First-principles data

With DFT-PBE, we obtain for BiZr$_6$Sb (P$\bar{6}$m2, no. 187) a volumetric mass density of 8.059 g/cm3, an average nearest-neighbor distance of 3.131 Å, a cell parameter a of 6.320 Å, a length of lattice vector c of 5.230 Å and an avg. NN distance at the Zr site (12 neighbors) of 3.172 Å.
Calculations on SnPbS$_2$ (Pmn2$_1$, no. 31) with rev-vdW-DF2 yield a volumetric mass density of 6.361 g/cm3 and an average nearest-neighbor distance of 2.691 Å. Experimentally, SnPbS2 (teallite, Pnma) has a density of 6.4 g/cm³.
With DFT-PBEsol, we obtain for rock-salt ZnO (Fm-3m) (-1.6% biaxial strain in the (001) plane) a volumetric mass density of 7.010 g/cm3, an average nearest-neighbor distance of 2.103 Å, a minimum first-shell distance around O of 2.103 Å, a maximum first-shell bond length around oxygen of 2.180 Å and a strain perpendicular to the (001) plane of 1.998 %. Measurements on unstrained ZnO (rock salt, Fm-3m) find a density of 6.91 g/cm³.
Calculations on ScBP2 (P-3m1) with r²SCAN+rVV10 yield a volumetric mass density of 3.252 g/cm3, an average nearest-neighbor distance of 2.250 Å, a cell parameter a of 3.288 Å, a length of lattice vector c of 12.84 Å and an avg. NN distance at the Sc site (6 neighbors) of 2.534 Å.
With DFT-PBEsol, we obtain for Ga3ScO6 (R-3) a volumetric mass density of 5.703 g/cm3, an average nearest-neighbor distance of 1.947 Å, a cell parameter a of 5.087 Å and a length of lattice vector c of 27.29 Å.
With DFT (LDA), we obtain for Ta$_2$O$_5$ (tantalum pentoxide) (Pmmn, no. 59) a volumetric mass density of 7.744 g/cm3, an average nearest-neighbor distance of 1.923 Å, a cell parameter a of 3.817 Å, a lattice constant b of 12.92 Å, a length of lattice vector c of 3.842 Å and a shortest Ta nearest-neighbor distance of 1.893 Å. As measured, Ta2O5 (α (tetragonal)) has a density of 8.37 g/cm³ (296 K).
With DFT-PBEsol, we obtain for rock-salt ScC (Fm-3m) a volumetric mass density of 3.792 g/cm3, an average nearest-neighbor distance of 2.319 Å, a cell parameter a of 4.638 Å and an avg. NN distance at the Sc site (6 neighbors) of 2.319 Å. Experimentally, it has a density of 3.59 g/cm³.
Calculations on GaN (P63/mmc) with rev-vdW-DF2 yield a volumetric mass density of 4.412 g/cm3, an average nearest-neighbor distance of 1.848 Å, a cell parameter a of 3.201 Å, a length of lattice vector c of 7.101 Å and an avg. NN distance at the Ga site (3 neighbors) of 1.848 Å. In experiments on GaN (wurtzite, P63mc), the density is 6.1 g/cm³ (300 K).
Calculations on CaSnTi2O6 (P4mm) with DFT-PBEsol yield a volumetric mass density of 4.729 g/cm3, an average nearest-neighbor distance of 1.960 Å, a cell parameter a of 3.798 Å, a length of lattice vector c of 8.531 Å and an avg. NN distance at the Sn site (8 neighbors) of 2.585 Å.
With DFT-PBEsol, we obtain for WTa (Cmmm, no. 65) a volumetric mass density of 18.36 g/cm3, an average nearest-neighbor distance of 2.762 Å, a cell parameter a of 3.206 Å, a lattice constant b of 4.577 Å, a length of lattice vector c of 4.498 Å and an avg. NN distance at the Ta site (8 neighbors) of 2.778 Å.
With DFT-PBEsol, we obtain for HoOs2Ge2 (I4/mmm) a volumetric mass density of 13.13 g/cm3, an average nearest-neighbor distance of 2.591 Å, a cell parameter a of 4.184 Å, a length of lattice vector c of 9.981 Å and an avg. NN distance at the Ge site (5 neighbors) of 2.448 Å.
Calculations on Na5LiSe6 (Amm2) with DFT-PBEsol yield a volumetric mass density of 3.443 g/cm3, an average nearest-neighbor distance of 2.761 Å, a cell parameter a of 5.480 Å, a lattice constant b of 13.44 Å, a length of lattice vector c of 7.802 Å and an average first-shell bond length around the Se site of 2.614 Å.
With DFT-PBE, we obtain for LiInO2 (P-6m2) a volumetric mass density of 5.011 g/cm3, an average nearest-neighbor distance of 2.112 Å, a cell parameter a of 3.731 Å, a length of lattice vector c of 4.225 Å and an avg. NN distance at the In site (4 neighbors) of 2.134 Å.
With DFT-PBEsol, we obtain for TaZrGe2Si2 (C2) a volumetric mass density of 8.241 g/cm3, an average nearest-neighbor distance of 2.626 Å, a cell parameter a of 5.012 Å, a lattice constant b of 8.593 Å, a length of lattice vector c of 5.091 Å and a lattice parameter β (conventional cell) of 119.5 degrees.
Calculations on Al$_4$CuIr (P4/mmm, no. 123) with DFT-PBEsol yield a volumetric mass density of 6.066 g/cm3, an average nearest-neighbor distance of 2.535 Å, a cell parameter a of 4.292 Å, a length of lattice vector c of 5.403 Å and an avg. NN distance at the Ir site (10 neighbors) of 2.570 Å.
With DFT-PBE, we obtain for TiPb$_2$SiO$_6$ (P4/mmm, no. 123) a volumetric mass density of 8.464 g/cm3, an average nearest-neighbor distance of 2.040 Å, a cell parameter a of 5.401 Å, a length of lattice vector c of 3.943 Å and an avg. NN distance at the Pb site (12 neighbors) of 2.731 Å.
With DFT-PBE, we obtain for YPr (R$\bar{3}$m, no. 166) (remark: not the ground state) a volumetric mass density of 5.830 g/cm3, an average nearest-neighbor distance of 3.579 Å, a cell parameter a of 3.579 Å, a length of lattice vector c of 17.70 Å and an avg. NN distance at the Pr site (12 neighbors) of 3.591 Å.
Calculations on SiFe$_2$Al (Fm$\bar{3}$m, no. 225) with DFT-PBEsol yield a volumetric mass density of 6.483 g/cm3, an average nearest-neighbor distance of 2.403 Å, a cell parameter a of 5.549 Å and an avg. NN distance at the Si site (8 neighbors) of 2.403 Å.
Calculations on AuF$_2$ (gold difluoride) (Pbca, no. 61) with rVV10 yield a volumetric mass density of 8.239 g/cm3, an average nearest-neighbor distance of 2.128 Å, a cell parameter a of 5.251 Å, a lattice constant b of 6.004 Å, a length of lattice vector c of 6.008 Å and an avg. NN distance at the Au site (4 neighbors) of 2.129 Å.
With PBE+D3(BJ), we obtain for ordered ZrS$_{1.5}$Te$_{0.5}$ (P3m1, no. 156) a volumetric mass density of 4.750 g/cm3, an average nearest-neighbor distance of 2.607 Å, a cell parameter a of 3.682 Å, a length of lattice vector c of 12.10 Å and an avg. NN distance at the Zr site (6 neighbors) of 2.640 Å.
With DFT-PBE, we obtain for ordered PdGe$_{0.5}$Si$_{0.5}$ (P4/mmm, no. 123) a volumetric mass density of 8.592 g/cm3, an average nearest-neighbor distance of 2.700 Å, a cell parameter a of 4.424 Å, a length of lattice vector c of 3.096 Å and an avg. NN distance at the Pd site (8 neighbors) of 2.700 Å.
Calculations on GaV$_2$O$_4$ (Fd$\bar{3}$m, no. 227) ((110) in-plane biaxial strain of +1%) with DFT (LDA) yield a volumetric mass density of 5.734 g/cm3, an average nearest-neighbor distance of 1.874 Å, a minimum first-shell distance around O of 1.817 Å, a maximum first-shell bond length around oxygen of 2.020 Å and a strain perpendicular to the (110) plane of -1.244 %.
Calculations on Zr$_5$Ta$_3$Si$_8$ (Pmm2, no. 25) with DFT-PBE yield a volumetric mass density of 7.253 g/cm3, an average nearest-neighbor distance of 2.672 Å, a cell parameter a of 3.750 Å, a lattice constant b of 7.556 Å, a length of lattice vector c of 9.886 Å and an avg. NN distance at the Zr site (12 neighbors) of 2.977 Å.
Calculations on rock salt hafnium nitride (Fm$\bar{3}$m, no. 225) with DFT-r2SCAN yield a volumetric mass density of 13.93 g/cm3, a cell parameter a of 4.511 Å and an avg. NN distance at the Hf site (6 neighbors) of 2.256 Å. In the lab, HfN (Fm-3m) shows a density of 13.9 g/cm³ (cubic) and a = 4.51 Å (cubic, powder).
With DFT (LDA), we obtain for K$_3$OCl (Pm$\bar{3}$m, no. 221) a volumetric mass density of 2.235 g/cm3, an average nearest-neighbor distance of 2.710 Å, a cell parameter a of 5.005 Å and an avg. NN distance at the K site (2 neighbors) of 2.503 Å.
With DFT-PBEsol, we obtain for Sr2TiPbO6 (P4/mmm) a volumetric mass density of 6.543 g/cm3, an average nearest-neighbor distance of 2.147 Å, a cell parameter a of 5.719 Å, a length of lattice vector c of 4.084 Å and an avg. NN distance at the Sr site (12 neighbors) of 2.870 Å.
Calculations on BiPbLi$_2$Ca$_4$ (R$\bar{3}$m, no. 166) with DFT-PBE yield a volumetric mass density of 4.221 g/cm3, an average nearest-neighbor distance of 3.309 Å, a cell parameter a of 5.478 Å, a length of lattice vector c of 26.81 Å and an avg. NN distance at the Li site (14 neighbors) of 3.576 Å.
With DFT-r2SCAN, we obtain for PbSrIr2O6 (P-6m2) a volumetric mass density of 9.408 g/cm3, an average nearest-neighbor distance of 2.179 Å, a cell parameter a of 5.554 Å, a length of lattice vector c of 5.122 Å and an avg. NN distance at the Ir site (6 neighbors) of 2.030 Å.
Calculations on PdSb (palladium antimonide) (Fm$\bar{3}$m, no. 225) with DFT-PBE yield a volumetric mass density of 8.869 g/cm3, an average nearest-neighbor distance of 2.775 Å, a cell parameter a of 5.549 Å and a shortest Pd nearest-neighbor distance of 2.775 Å. When PdSb (sudburyite, P63/mmc) is measured, the density is 9.37 g/cm³ (directly measured).
Calculations on Mg$_4$Hg$_2$Se$_3$Te$_3$ (P3m1, no. 156) with DFT-PBEsol yield a volumetric mass density of 5.113 g/cm3, an average nearest-neighbor distance of 2.653 Å, a cell parameter a of 4.430 Å, a length of lattice vector c of 21.37 Å and an avg. NN distance at the Mg site (4 neighbors) of 2.678 Å.
Calculations on NiRuSi$_2$ (Pmc2$_1$, no. 26) with DFT-PBE yield a volumetric mass density of 6.918 g/cm3, an average nearest-neighbor distance of 2.351 Å, a cell parameter a of 3.040 Å, a lattice constant b of 6.107 Å, a length of lattice vector c of 5.583 Å and an avg. NN distance at the Ru site (10 neighbors) of 2.607 Å.
With DFT-r2SCAN, we obtain for HgPb$_5$S$_3$Te$_3$ (P3m1, no. 156) a volumetric mass density of 6.217 g/cm3, an average nearest-neighbor distance of 2.858 Å, a cell parameter a of 4.308 Å, a length of lattice vector c of 28.52 Å and an avg. NN distance at the Pb site (4 neighbors) of 3.068 Å.